HfNbSe4, sheet, +1% uniaxial strain in its plane, at right angles to a shortest lattice vector, other dimensions held by DFT (PBEsol) => workfunction 5.02 eV
HfNbS₄, 2D sheet, ε_biax = +1% in plane by DFT-LDA => workfunction 5.60 eV
NbSe₂, 2D sheet, ε_biax = +2.4% in plane by DFT-LDA => workfunction 5.87 eV
FeOCl, 2D sheet by DFT (PBE) (remark: not the ground state) => workfunction 6.34 eV
TiSnS₂Se₂, 2D sheet by DFT (PBE) => workfunction 5.77 eV
TaW2S3Se3, sheet by r2SCAN meta-GGA => workfunction 5.56 eV
Zr₂SSe₂Te, 2D sheet, ε_biax = -1% in plane by r2SCAN meta-GGA (remark: doubtful) => workfunction 5.14 eV
TiMo₂S₆, 2D sheet by DFT (PBE) => workfunction 5.68 eV
TiZrNTe₂, 2D sheet by DFT (PBEsol) (remark: doubtful) => workfunction 4.45 eV
ZrSnSe₄, 2D sheet by DFT-LDA => workfunction 5.97 eV
TaSe2, sheet by DFT (PBEsol) => workfunction 5.44 eV
WMo₂ReSe₈, 2D sheet, lattice parameters set to WMo₂ReS₈ values by DFT (PBEsol) => workfunction 3.96 eV